DFT results

With r2SCAN+rVV10, we obtain for MgGaSiAs3 (Cc, no. 9) a ρ of 4.16 g/cm³, a decomposition energy ΔEd (compound minus competing phases) of 20 meV per atom and an atomization energy per atom of 3.54 eV per atom.